Computed values

Within r2SCAN on r2SCAN+rVV10 geometries, a Cl atom (in C2H6ClSi; bonded to Si, and to Zr of the surface) of reacted SiMe2Cl2 (split into C2H6ClSi (on O and Zr) and Cl (on Zr)) on bare monoclinic ZrO2(-111) (coverage 0.75 per nm²) (remark: other products may be lower) is found to have a Bader effective charge of chlorine in the ground state of -0.76 e, a Bader charge on Cl in the core-hole state, including the charge of the hole of 0.00 e and a Bader electrons gained by the adsorbate upon core-hole creation (overestimates the charge transfer) of 0.16. A Cl atom (in C2H6ClSi; bonded to Si, and to Hf of the surface) of reacted SiMe2Cl2 (split into C2H6ClSi (on Hf and O) and Cl (on Hf)) on monoclinic HfO₂(-111) hydroxylated to 2.3 bridged and 2.3 terminal OH groups/nm² (coverage 0.76 per nm²) was studied in r2SCAN ΔSCF on r2SCAN+rVV10 geometries (remark: not checked against measurements; other products may be lower), where its core-level Cl 2p3/2 binding-energy shift (relative to Cl bonded to Si in gaseous SiMe2Cl2) equals -1.02 eV, its initial-state part of the Cl 2p3/2 shift (relative to Cl bonded to Si in gaseous SiMe2Cl2) equals 0.34 eV and its final-state (screening) part of the Cl 2p3/2 shift (relative to Cl bonded to Si in gaseous SiMe2Cl2) equals -1.36 eV. Within rev-vdW-DF2, the band of the symmetric Si-Cl stretch of Cl bonded to Si (one mode per cell) at the reacting site before the step O-SiHCl2* + H2O → O-SiHCl(OH)* + HCl (earlier: SiHCl3 binds at O-H and loses Cl as HCl) on amorphous SiO₂ slab bearing 4.1 OH per square nanometer of surface (1.5 nm² cell) (remark: one small patch, and a learned potential made the glass) is found to have an avg. bond length (stretching bonds) of 2.067 angstrom. Within rev-vdW-DF2, SiH₃Cl(ad) → SiH₂Cl(ad) + H(ad) on Ni/Si-terminated NiSi(111) precovered with 6.9 × 10¹⁴ Cl atoms/cm² (1.16 nm² cell) is found to have a stretched Si-H bond length in the TS geometry (bond breaking) of 2.06 angstrom, a ν_imag of the transition state (magnitude, slab frozen) of 428 1/cm, a net atomic Bader charges summed over the adsorbate in the transition state of -0.06 e and a ΔZPE‡ (forward) of -0.04 eV. The O–Si complex (O_N–Si_Al) in AlN (charge -1, spin 1/2, about Cs symmetry, nucleus: O with 3 Al at 1.75 to 1.82 Å, part of the defect, 2.73 Å from the atom with the most spin) was studied in HSE06 hybrid DFT, where its integrated p spin density inside the atomic PAW sphere equals 0.011 electrons. Within r2SCAN+rVV10//rev-vdW-DF2, CH₃CH₂OH* dissociation to CH₃CHOH* + H* on F/Rh(111) with 9.9 F atoms/nm² (1.01 nm² cell) (remark: the same calculation in rev-vdW-DF2 missed its lab check on clean surfaces' barriers; any barrier to entering the layer is left out; the slab's lower magnetic state isn't used) is found to have a transition-state energy relative to the gas-phase reactant of -0.96 eV. Within r2SCAN-D4//ωB97X-D3(BJ), the protonolysis reaction TaCl₄I(g) + HI(g) → TaCl₃I₂(g) + HCl(g) (remark: the same calculation in ωB97M-V missed its lab check on transition metals' reaction enthalpies) is found to have a heat of reaction ΔH at 298 K of 15.8 kJ mol⁻¹. Random substitution of silicon by chlorine in NiSi₂ (Fm-3m) (2.9 per 100 lattice sites, or 4% of the Si sites) was studied in GGA-PBEsol (remark: many defects may have changed form on relaxing), where its root mean square deviation (RMSD) of atomic positions from the lattice sites equals 0.19 angstrom and its maximum principal strain across cells, referenced to the volume-matched perfect crystal, with an uncertainty of up to 2 percentage points equals 0.8 %. A Be dopant on a Si site (Be_Si) in RuSi (Pm-3m) (rich limits set by the pure elements or spontaneous vacancies, ignoring other compounds) was studied in RPBE on r2SCAN geometries (remark: not checked against measurements; may not be converged with the cell's size), where its solution energy of Be under Ru-rich conditions, relative to bulk Be equals -0.84 eV and its solution energy of Be under Si-rich conditions, relative to bulk Be equals -0.37 eV. A N dopant on an O site (N_O) in ZnO (charge +1, 2 unpaired electrons, no free-carrier scattering, averaged over directions) was studied in HSE06 (partly with r2SCAN force constants) + T-matrix and Boltzmann transport (remark: the same calculation in r2SCAN missed its lab check on dopants that give free carriers; the defect's scattering is probably a little low; leaves out scattering by the defect's spin or reorientation; from a small supercell, whose images affect the defect strongly), where its defect density required to reduce the lattice thermal conductivity by 10% at 300 K equals 5.2e+18 per cm³ and its defect density required to reduce the lattice thermal conductivity by 50% at 300 K equals 7.9e+19 per cm³. Within r2SCAN+rVV10, rock salt AlN with Li on 12.5% of the cation sites and V on 12.5% of the cation sites (stress-free, one quasi-random Al36Li6V6N48 cell) is found to have a mean Bader charge on Al atoms of 2.54 e, a mean Bader charge on V atoms of 2.03 e, a mean Bader charge on Li atoms of 0.88 e and a mean Bader charge on N atoms of -2.27 e. The band of the bend of CH bonded to two C and Co (the 2nd highest in wavenumber of 6 such; one mode per cell) at the reacting site after the step CoCp(CO)2 → Co(C5H5)(CO)* + CO* on bare Mo(110) surface (1.1 nm² cell) was studied in rev-vdW-DF2 (remark: such values missed their lab check in r2SCAN+rVV10; the product may have lower forms), where its wave number (harmonic) equals 1229 1/cm. Within r2SCAN meta-GGA, an O atom (neighbours Ga at 1.82 Å (which has 4 O), Ga at 1.96 Å (5 O), In at 2.04 Å (5 O)) in amorphous indium gallium oxide with an atomic In:Ga ratio of 1:5 (defect-free, quenched sample 3) (remark: not checked against measurements; a learned potential made the glass) is found to have an initial-state O 1s core-level binding energy shift relative to the O average in the defect-free film of -0.38 eV. CH₃C(CH₂)N adsorbed on Al/Cu-terminated η2-CuAl (001) (b < c < a axis convention) was studied in rev-vdW-DF2, where its smallest bond length between C of the adsorbate and Al of the surface equals 2.13 angstrom, its smallest bond length between N of the adsorbate and Al of the surface equals 1.96 angstrom, its length of the C–H bond in the adsorbed state equals 1.10 angstrom, its longest C–C bond in the adsorbed species equals 1.51 angstrom and its length of the C–N bond in the adsorbed state equals 1.32 angstrom. GaSb (F-43m) (under a constant hydrostatic pressure of 4 GPa, in tension along [111], other stresses relaxed, stress and strain counted from the hydrostatic state) was studied in r2SCAN meta-GGA, where its transverse strain along [1-10] at 1% tensile strain equals -0.2 %, its transverse strain along [1-10] at 2.5% tensile strain equals -0.6 %, its transverse strain along [1-10] at 5% tensile strain equals -1.0 %, its transverse strain along [1-10] at 7.5% tensile strain equals -1.4 %, its transverse strain along [1-10] at 10% tensile strain equals -1.8 % and its transverse strain along [1-10] at 12.5% tensile strain equals -2.1 %. adsorbed AlH(CH₃)₂Cl on Al/Ru-terminated RuAl(110) was studied in rev-vdW-DF2 (remark: some starts fell apart, so it may be short-lived), where its smallest bond length between H of the adsorbate and Al of the surface equals 1.84 angstrom, its maximum Al–C bond distance in the adsorbate equals 2.02 angstrom, its length of the Al–Cl bond in the adsorbed state equals 2.66 angstrom and its length of the Al–H bond in the adsorbed state equals 2.01 angstrom.